In2GaAlO6 (Cm) by GGA-PBE → volume 12 Å³/atom